Computed values

triclinic ordered MoS0.5Se0.75Te0.75 [No. 1] by HSE06 -> calculated widest gap near the Fermi level 1.198 eV, calculated gap between filled and empty levels 1.198 eV